Q: What does HSE06 hybrid DFT give for a Gd dopant on an Al site in zinc blende AlP (with the pure elements as reservoirs) (remark: the guest's 4f shell is frozen; not checked against measurements)?
A: The defect formation enthalpy with the Fermi energy at midgap is 0.25 eV, the preferred defect charge q with the electron chemical potential at mid-gap is 0.00 e, the ΔE_f(q = +1) with the Fermi energy at the VBM is 0.02 eV and the ΔE_f(q = 0) with the Fermi energy at the VBM is 0.25 eV.

Task: estimate the HSE06 hybrid DFT result for a H dopant on a Te site in CdTe (with the pure elements as reservoirs) (remark: not checked against measurements).
Answer: defect formation enthalpy with the Fermi energy at midgap 2.35 eV, preferred defect charge q with the electron chemical potential at mid-gap 1 e, ΔE_f(q = +1) with the Fermi energy at the VBM 1.56 eV and ΔE_f(q = -1) with the Fermi energy at the VBM 4.32 eV

Task: estimate the r2SCAN with HSE06 band edges result for a Si dopant on an O site in cassiterite (SnO2) (with the pure elements as reservoirs) (remark: an unsure finite-size correction; not checked against measurements).
Answer: defect formation enthalpy with the Fermi energy at midgap 0.10 eV

Task: estimate the rev-vdW-DF2 with HSE06 band edges result for a Te dopant on a S site in hexagonal CdS (with the pure elements as reservoirs) (remark: not checked against measurements).
Answer: defect formation enthalpy with the Fermi energy at midgap 0.88 eV and preferred defect charge q with the electron chemical potential at mid-gap 0.00 e